First-principles data

V6GeSi (210) surface [Pm-3] | DFT-r2SCAN | workfunction: 4.23 eV
InPt (21-30) surface [P6_3/mmc] | DFT-r2SCAN | workfunction: 4.33 eV
AlYC (021) surface [Cmcm] | DFT-r2SCAN | workfunction: 2.88 eV
Ru3Ir [P63/mmc], (0001) surface | DFT-r2SCAN | workfunction: 5.18 eV
AgPd2 (105) surface [I4/mmm] | DFT-r2SCAN | workfunction: 4.81 eV
Ta2V2C3 [C2/m], (201) surface | DFT-r2SCAN | workfunction: 3.77 eV
TiHf2N (105) surface [Immm] | DFT-r2SCAN | workfunction: 3.33 eV
Zr4Ta2C5 [C2/m], (131) surface | DFT-r2SCAN | workfunction: 3.43 eV